Computed values

According to hybrid DFT (HSE06), lithium neodymium gold oxide (LiNd4AuO8) (Cmmm) (remark: 4f levels left out) has a calculated least direct gap of 3.46 eV, a calculated band gap with spin-orbit coupling of 3.46 eV and a calculated least direct gap with spin-orbit coupling of 3.46 eV.

At the hybrid DFT (HSE06) level, AgPSe3 (C2/m) shows a calculated band gap of 1.5 eV.

According to DFT (r2SCAN), BaRu(BO3)2 (R-3) has a mean Bader charge (Ba) of 1.69 e, a mean Bader charge (Ru) of 2.00 e, a mean Bader charge (B) of 2.41 e and a mean Bader charge (O) of -1.42 e.

At the DFT (r2SCAN) level, Ba2GeSi2 (C2/m) shows a mean Bader basin volume (Ba) of 29.3 Å³, a mean Bader basin volume (Ge) of 28.5 Å³ and a mean Bader basin volume (Si) of 29.1 Å³.